r²SCAN+rVV10 run on Cu(100), with half a layer of Cl in fourfold hollows (c(2×2)), reaction BuSH → SBu* + H* (by S-H scission, on the surface's metal atoms; BuSH = butanethiol), 1.01 nm² of surface per supercell (remark: not checked against measurements; other bonds change too) finished: reaction energy from the separated reactants to the adsorbed products = 0.56 eV
LAK on r²SCAN geometries run on am-InGaZnO4, In atom (bonded to 6 O; 3.20 Å from the defect) at interstitial H (charge -1; as H on metal; nearest metals Ga at 1.6 Å, In at 2.5 Å, In at 2.8 Å, In at 3.1 Å and Ga at 3.2 Å) (remark: such values missed their lab check, which had only other elements; a learned potential made the glass; usually not the lowest form at this charge) finished: ¹¹⁵In nuclear quadrupole coupling constant (C_Q) = -136 MHz
scalar-relativistic LDA run on an isolated pair of neutral B and V atoms, lowest electronic state found, spin-unrestricted (remark: unlike r2SCAN's) finished: net unpaired electron count at an internuclear distance of 0.125 Å = 2, net unpaired electron count at an internuclear distance of 0.15 Å = 2, net unpaired electron count at an internuclear distance of 0.2 Å = 2, net unpaired electron count at an internuclear distance of 0.25 Å = 2, net unpaired electron count at an internuclear distance of 0.3 Å = 2, net unpaired electron count at an internuclear distance of 0.35 Å = 2
optB88-vdW//rev-vdW-DF2 run on Ta(CH3O)2N* + CH3O* formation from Ta(CH3O)3N* on the (10-11) plane of ε-TaN with a terminating N layer (remark: the same calculation in rev-vdW-DF2 missed its lab check) finished: activation energy from the adsorbed reactant = 0.48 eV
HSE06 run on single oxygen vacancy with an added NH unit near the amorphous Al2O3/amorphous InGaZnO4 heterointerface, at a depth of 6.4 Å in amorphous InGaZnO4 from interface 1 (remark: one site in one model; the defect moves or rebonds away from this site; a lower structure may be missing; the passivant doesn't stay bonded at the defect; includes a wider rearrangement of the stack; not checked against measurements) finished: E_b vs. free NH radical (E_F = E_VBM of a-InGaZnO4, positive if bound) = 5.49 eV, energy required to remove the bound NH as a free radical with the electron chemical potential at mid-gap of amorphous InGaZnO4 = 2.87 eV
LAK on r²SCAN geometries run on amorphous In-Ga mixed oxide with a molar In-to-Ga ratio of 1:5, Ga atom (neighbours O at 1.82, 1.88, 1.88 and 1.88 Å; nearest metal Ga at 3.02 Å; 4.72 Å from the defect) at an O vacancy holding one H (charge 0; as H on metal; the missing O was bonded to 1 In and 2 Ga; nearest metals Ga at 1.9 Å, In at 2.1 Å, Ga at 2.1 Å, Ga at 3.1 Å and Ga at 3.6 Å) (remark: not checked against measurements; a learned potential made the glass; the isotropic part lacks core polarization; this form is never the stable one in HSE06) finished: ⁶⁹Ga Fermi-contact hyperfine constant = 110 MHz, smallest-magnitude ⁶⁹Ga A-tensor principal value = 105 MHz, gallium-69 principal hyperfine parameter A of intermediate magnitude = 106 MHz, largest-magnitude principal value of the ⁶⁹Ga hyperfine tensor = 120 MHz
HSE06 run on interstitial N in a stack of amorphous Al2O3 between Mo(110) electrodes with 6.2 more O per nm², 1.3 Å from the electrode's outer plane at interface 1, 8.9×10¹³ per cm² (remark: one site in one model; the defect moves or rebonds away from this site; only its sign was checked against measurements) finished: ΔΦ_e, positive for increasing effective work function = 0.38 eV
r²SCAN+rVV10//rev-vdW-DF2 run on decomposition of chemisorbed or physisorbed CH2CHCH2 to surface-bound CH2CHCH and H on Al/Ni-terminated NiAl(110) (remark: not checked against measurements) finished: Δ_rE for separately adsorbed species = 0.00 eV
r²SCAN + Boltzmann transport with a constant mean free path run on Sn2Rh in I4/mcm, tetragonal, crystal structure from r2SCAN (remark: this method missed its lab check; the bands' parts of the mean Hall coefficient nearly cancel, so unequal scattering could change even its sign) finished: weak-field ordinary Hall coefficient at 295 K with the magnetic field along the a axis = 2.50 ×10⁻¹⁰ m³/C, low-field ordinary R_H (295 K, H ∥ c) = 0.563 ×10⁻¹⁰ m³/C, 295 K ordinary Hall coeff. (low field, avg. over directions, − for electrons, + for holes) = 1.86 ×10⁻¹⁰ m³/C
rev-vdW-DF2 run on adsorbed AlH2Br on the Al-terminated γ-TiAl(110) surface (remark: a bond is so stretched that an adsorbate may be little more than its pieces) finished: adsorption zero-point energy difference, adsorbed minus free state = 0.07 eV, Bader net charge Q_ads = -1.37 e, adsorbate-induced work function change, one adsorbate per 1.37 nm² = 0.35 eV, top harmonic vibrational frequency of the adsorbed species = 1345 1/cm
r²SCAN with semicore states run on a-In–Ga–Zn–O with cation ratio In:Ga:Zn = 1:1:2, O atom (bonded to 1 In, 1 Ga and 1 Zn at 1.91 to 2.17 Å), sample 4, generated by quenching, no defect introduced (remark: such values missed their lab check; a learned potential made the glass; the sign means little, as η is near 1) finished: electric quadrupole coupling constant C_Q of the O-17 nucleus = -2.14 MHz
ωB97M-V//ωB97X-D3(BJ) run on the gas-phase dissociation HfCl2Br2 → HfCl2Br + Br (remark: not checked against measurements) finished: bond strength (BDE, 0 K) = 4.44 eV
ωB97M-V//ωB97X-D3(BJ) run on silyl-transfer reaction SiHCl3 + Si2H6 → SiH3SiHCl2 + SiH3Cl in the gas phase (remark: not checked against measurements) finished: reaction enthalpy ΔH_r (298 K) = 8.2 kJ/mol, Δ_rG(100 °C, 1 bar) = 2.5 kJ/mol, Δ_rG(200 °C, 1 bar) = 1.4 kJ/mol, Δ_rG(300 °C, 1 bar) = 0.4 kJ/mol, Δ_rG(400 °C, 1 bar) = -0.6 kJ/mol
transition-state theory on r²SCAN+rVV10 run on methylated a-SiO2 representing SiOCH, with surface densities of 2.8 nm⁻² for Si-CH3 and 1.4 nm⁻² for OH, bis(acetylacetonato)dicarbonylruthenium adsorbed on a full inhibitor layer of bis(dimethylamino)dimethylsilane (bound by SiMe2(NMe2)2 + H* → SiC4H12N* + C2H7N; 0.7 per nm²), 1.45 nm² of surface per supercell (remark: not checked against measurements; one patch of a glass that a learned potential made; the slab may have a lower form; with estimated vibrations) finished: molecular desorption activation energy from the local Arrhenius slope at 250 °C = 0.70 eV, log₁₀ of the Arrhenius prefactor for desorption of the intact molecule, in s⁻¹, at 250 °C = 18.7, log10 of the first-order rate constant for molecular desorption in s⁻¹ at 150 °C = 10.3, log10 of the first-order rate constant for molecular desorption in s⁻¹ at 250 °C = 11.9, log10 of the first-order rate constant for molecular desorption in s⁻¹ at 350 °C = 13.0
B2GP-PLYP-D3(BJ)//ωB97X-D3(BJ) run on the gas-phase dissociative ionization e⁻ + ZnMe(OSiH3) → Zn(OSiH3)⁺ + CH3 + 2 e⁻ (remark: not checked against measurements) finished: minimum energy thermochemically required for the reaction at 0 K = 11.93 eV
RPBE//r²SCAN+rVV10 run on bare β-Ga2O3(010), reaction Ga* + 3 H(Me2amd)(g) → Ga vacancy holding 3 H + Ga(Me2amd)3(g) (Me2amd = N,N'-dimethylacetamidinate) at a top Ga atom (originally bonded to 3 O), 1.37 nm² cell (remark: r2SCAN+rVV10 missed its lab check on which materials etch; the surface is metastable, as it has a lower form) finished: overall reaction energy per atom removed = -2.05 eV
transition-state theory on r²SCAN+rVV10 run on bare Ru(0001), reaction [C2H5O]* + Ru(PhEt)(Et-chd) → [C2H5O]Ru(PhEt)* + Et-chd (Ru(PhEt)(Et-chd) = (1-ethyl-1,4-cyclohexadiene)(ethylbenzene)ruthenium) at a full inhibitor layer of ethanol (bound by EtOH → C2H5O* + ½ H2; 5.7 per nm²), less one molecule per cell,, 1.57 nm² cell, gas at 10 Pa (remark: not checked against measurements; a spectator ligand has slipped on or left its metal; from a constrained structure, not a true saddle; the true top may be higher; with estimated vibrations) finished: log10 of the net turnover frequency in s⁻¹ at 150 °C, neglecting competing reactions = -27.7, log10 of the net turnover frequency in s⁻¹ at 250 °C, neglecting competing reactions = -22.7, log10 of the net turnover frequency in s⁻¹ at 350 °C, neglecting competing reactions = -19.3
ωB97M-V//r²SCAN+rVV10 run on a-Al2O3 with 7.2 F/nm², reaction Al* + 3 F* + 2 pyridine(g) → Al vacancy + AlF3(py)2(g) (py = pyridine) at a top Al atom (originally bonded to 2 O and 2 F), periodic surface cell, 1.11 nm² in area (remark: not checked against measurements; one patch of a glass that a learned potential made; the surface is metastable, as it has a lower form) finished: overall reaction energy per atom removed = 0.38 eV
HSE06 on r²SCAN+rVV10 geometries run on the 180° domain wall on (11-20) in wurtzite BN, the armchair inversion boundary (remark: not checked against measurements; small changes of the gap are unreliable) finished: theoretical VBM–CBM gap (of a single domain, on the supercell's k-mesh) = 6.50 eV, theoretical VBM–CBM gap (with the walls, on the supercell's k-mesh) = 6.48 eV, VBM shift relative to a single domain = -0.03 eV, E_c − E_c(single domain) = -0.05 eV
ωB97M-V with measured sublimation enthalpies run on reaction 1/2 [Ta(CH3O)5]2(g) + 5 Al(C2H5)3(g) → Ta(s) + 5 Al(C2H5)2(CH3O)(g) + 5/2 C2H4(g) + 5/2 C2H6(g) (remark: this method missed its lab check) finished: ΔH_rxn(298 K) = 0.35 eV
PBEsol run on zinc-blende InAs in F-43m, cubic, Ca substituting for In (Ca_In), in the q = -1 charge state (remark: the host's gap nearly or wholly closes in this functional) finished: stretching force constant between calcium and each of its 4 nearest arsenic atoms = 4.6 eV/Å²
G0W0 from r²SCAN + r²SCAN relaxation energies run on α-GaN, P interstitial defect (P_i) (remark: a lower state may be missing; the guest may have taken a host atom's site; an unsure finite-size correction; the host's gap may be too narrow; not converged with the cell's size; not checked against measurements) finished: (5+/3+) transition level above the valence band = 1.12 eV
transition-state theory on PBEsol run on single Ir adatom at an Ni-substituted B-type step of Ir(111), with every second edge atom replaced by Ni (remark: the same calculation in r2SCAN+rVV10 missed its lab check on barriers; the adatom is metastable, as it's lower once it enters or rearranges the surface; the added element's arrangement is assumed) finished: ledge-diffusion hop rate per path along the step bottom at 25 °C = 0.00056 s⁻¹, ledge-diffusion hop rate per path along the step bottom at 100 °C = 0.70 s⁻¹, ledge-diffusion hop rate per path along the step bottom at 250 °C = 2400 s⁻¹, ledge-diffusion hop rate per path along the step bottom at 400 °C = 220000 s⁻¹
RPBE ΔSCF on r²SCAN+rVV10 geometries run on pristine C54 TiSi2(001), Cl atom (bonded to Ti of the surface) of reacted SiHCl3 (split into Cl2HSi (on Si and Ti) and Cl (on Ti)), coverage 0.64 × 10¹⁴ cm⁻² (remark: not checked against measurements; the thin slab distorts; the surface is metastable, as it has a lower form; other products may be lower) finished: ΔE_B(Cl 2p3/2) relative to Si-bonded Cl in SiHCl3 gas with the surface's pre-adsorption work function added = -4.70 eV
r²SCAN+rVV10 run on borophosphosilicate glass with three B and two P to 14 Si (modelled as Si28B6P4O75), reaction Si-O + HF → Si-F + H-O of one molecule with one Si-O bond, at one 1.6 Å bond picked for a low transition state, with the attacked Si bonded to 4 O, and the leaving O to 2 Si at an angle of 138° to the bond, in the product (remark: the glass is a bond-switching model) finished: Si···O separation of the attacked centre and the leaving atom = 2.53 Å, distance between the attacked Si and the F of the molecule = 1.59 Å, F(molecule)–H(transferred) distance = 2.26 Å, O(leaving)–H(transferred) distance = 0.99 Å
RPBE run on CaSi2 in R-3m, rhombohedral, off-center substitutional N at the Si site, 6c Si position, closest atom Si at 2.38 Å (remark: not checked against measurements) finished: relative formation energy of N (most stable site = 0) under extreme Ca-rich conditions, at which a native defect forms at no energy cost = 0.45 eV, relative formation energy of N (most stable site = 0) under extreme Si-rich conditions, at which a native defect forms at no energy cost = 1.58 eV, ΔE_f relative to the most stable N site (midpoint chemical potentials) = 1.01 eV
ωB97M-V//ωB97X-D3(BJ) run on dissociation of HfHCl⁻ into HfH and Cl⁻ in the gas phase (remark: not checked against measurements) finished: energy of dissociation at 0 K = 2.55 eV
r²SCAN+rVV10 run on single Au atom on freestanding 1T-HfS2 monolayer with two S vacancies at nearest sites on opposite faces, where the adatom comes to rest (remark: this method missed its lab check) finished: atom-to-midplane distance of the sheet = 1.57 Å
r2SCAN run on Al-segregated Cu(111)/3C-SiC(-1-1-1) coincidence interface, C-terminated, one impurity atom per 0.72 nm², near-coincidence match of 13:9 surface cells, in-plane rotation 13.9°, misfit accommodated by straining SiC -1.4% and -1.4% (remark: not checked against measurements; an idealized interface, with no sites tried inside the SiC) finished: E_seg,min (from a bulk Cu substitutional site, negative if bound) = -0.28 eV
ωB97M-V/C-PCM//B3LYP-D4 run on aqueous reaction H2O + H14OSi9 (SMILES O[Si]12[SiH2][SiH]3[SiH2][SiH]([SiH2][SiH]1[SiH2]3)[SiH2]2) → H16O2Si9 (SMILES O[Si]1(O)[SiH2][SiH]2[SiH2][SiH]([SiH3])[SiH2][SiH]1[SiH2]2), pure water as a continuum only, non-dissociated solutes at 1 mol/L (remark: checked against only a few measurements) finished: ΔG at 25 °C = -79.2 kJ/mol
r²SCAN-D4//ωB97X-D3(BJ) run on gas-phase dipolar dissociation e⁻ + Rh(C2H4)2 → Rh(C2H4)⁻ + C2H4⁺ + e⁻ (remark: not checked against measurements) finished: minimum energy thermochemically required for the reaction at 0 K = 11.16 eV
PBE0-D3(BJ)/SMD//B3LYP-D4 with 12 explicit outer waters run on aqueous equilibrium [Co(H2O)6]²⁺ + P2O7⁴⁻ ⇌ [Co(P2O7)(H2O)4]²⁻ + 2 H2O, ligand, in any protonation state: pyrophosphate (remark: the same calculation in ωB97M-V/SMD missed its lab check; the method's mean absolute error on like measurements is 2.2 log units) finished: log K for binding at 25 °C = 14.9